First-principles data

[r²SCAN+rVV10] m-HfO2 (-101) slab in vacuum (P21/c, 7 cation layers), bare (remark: not checked against measurements): mean QTAIM charge of the cations in cation plane 1 from the surface (top and bottom averaged) = 2.58 e, mean QTAIM charge of the cations in cation plane 2 from the surface (top and bottom averaged) = 2.65 e, mean QTAIM charge of the cations in cation plane 3 from the surface (top and bottom averaged) = 2.65 e, mean QTAIM charge of the cations in cation plane 4 from the surface (top and bottom averaged) = 2.66 e
[r²SCAN+rVV10] m-ZrO2 (-111) slab in vacuum (P21/c, 5 cation layers), with 5 H2O taken up on each face per 44 Å² cell (remark: not checked against measurements): mean QTAIM charge of the cations in cation plane 1 from the surface (top and bottom averaged) = 2.68 e, mean QTAIM charge of the cations in cation plane 2 from the surface (top and bottom averaged) = 2.67 e, mean QTAIM charge of the cations in cation plane 3 from the surface (top and bottom averaged) = 2.68 e
[r²SCAN+rVV10] m-Hf0.5Zr0.5O2 (100) slab in vacuum (P21/c, 6 cation layers), Hf and Zr in alternate planes, with 1 × (O replaced by 2 F) on each face per 27 Å² cell (remark: not checked against measurements): average cation Bader charge in cation layer 1 (counted from the surface with the higher vacuum level) = 2.66 e, average cation Bader charge in cation layer 2 (counted from the surface with the higher vacuum level) = 2.66 e, average cation Bader charge in cation layer 3 (counted from the surface with the higher vacuum level) = 2.66 e, average cation Bader charge in cation layer 4 (counted from the surface with the higher vacuum level) = 2.66 e, average cation Bader charge in cation layer 5 (counted from the surface with the higher vacuum level) = 2.66 e, average cation Bader charge in cation layer 6 (counted from the surface with the higher vacuum level) = 2.66 e